First-principles data

compound	symmetry	system	method	ΔE_f [eV atom⁻¹]	experimental value
Sr₃Al₂Ge₂	Immm, No. 71	-	GGA-PBE	-0.51	-
Ni₂B	I4/mcm, No. 140	non-spin-polarized	r²SCAN	-0.29	Ni2B (tetragonal, I4/mcm): formation enthalpy -63.8 kJ/mol (298 K)
LiHSe	P6₁, No. 169	-	GGA-PBE	-0.64	-
P4N3Cl11	P1	-	r2SCAN+D4	-0.75	-
Nb5Si3C	P63/mcm	-	r²SCAN	-0.72	-
double perovskite K₂NaAlH₆	-	-	r²SCAN	-0.35	-
V₂RuRh	Pmmm, No. 47	-	r²SCAN	-0.38	-
Rb₄Cu₂Fe₄O₉	C2, No. 5	-	r²SCAN	-1.54	-